1. AuSrBaN (Cmcm): DFT-HSE06 computed direct gap E_g^dir 0.13 eV, computed band gap including spin-orbit coupling 0.18 eV
2. CaK2I4 (Pbam): DFT-HSE06 computed direct gap E_g^dir 4.81 eV, computed band gap including spin-orbit coupling 4.51 eV
3. CdPdSeO6 (P-31c): DFT-HSE06 computed direct gap E_g^dir 3.35 eV
4. Zn4SeS3 (R3m): DFT-HSE06 computed direct gap E_g^dir 2.72 eV